{"formula": "ZrNbFe2Co2Ga2", "sg": "P-4m2", "xc": "r²SCAN+rVV10", "ρ [g/cm³]": 8.52, "decomposition energy ΔEd (compound minus competing phases) [meV/atom]": 148, "cohesive energy per atom [eV atom⁻¹]": 5.10, "DOS at EF [per eV per atom]": 0.41}
{"formula": "CuMg2InTe4", "sg": "I-42m", "xc": "r²SCAN", "formation energy [eV atom⁻¹]": -0.69}
{"formula": "InV3O8", "sg": "C2", "case": "transition: Néel", "xc": "HSE06 fit to orders, Monte Carlo", "antiferromagnetic ordering temperature T_N by HSE06 total-energy mapping [K]": 8}
{"formula": "GeS2", "sg": "Cmcm", "lab value": "GeS2 (phase not stated): formation enthalpy -125.4 kJ/mol, or -0.4332 eV/atom (298 K)", "xc": "r²SCAN", "formation energy [eV atom⁻¹]": -0.14}